| Crystal | Symmetry | Case | Functional | Energy relative to the unstrained cell [meV/atom] | Mean in-plane stress, positive in tension [GPa] |
|---|---|---|---|---|---|
| LiNbPt2 | P4/mmm | (001) biaxial strain, ε = +1% | SevenNet-0 (machine-learned potential) | 1.747 | 1.774 |